Calculated properties

## intermetallic Al3Ti (space group I4/mmm), unsupported (101) film with a thickness of 1.83 nm, made, D022 structure, 21 atomic layers, both faces Al-terminated and cut 0.87 Å above the next Al layer
r2SCAN meta-GGA results
relaxed interlayer distance between layers 1 and 2 from the top: 0.718 Å
relaxed interlayer distance between layers 2 and 3 from the top: 0.838 Å
relaxed interlayer distance between layers 3 and 4 from the top: 0.953 Å